First-principles data

## Sr2OPo (P4/nmm)
mBJ results
hole mass (harmonic mean over directions): 0.767 m_e

## tetragonal copper aluminum ditelluride (P4_2/m, no. 84)
r²SCAN results
hole mass (harmonic mean over directions): 0.773 m_e
shear modulus (Hill average): 5.28 GPa
Young's modulus (Hill average): 13.52 GPa
elastic constant C11: 16.53 GPa
elastic constant C12: 8.97 GPa

## rhombohedral Pb7S2Se2Te3 (R-3m, no. 166)
r²SCAN results
hole mass (harmonic mean over directions): 0.151 m_e

## orthorhombic Al5As3Se3 (Pmm2, no. 25)
SCAN+rVV10 results
hole mass (harmonic mean over directions): 0.975 m_e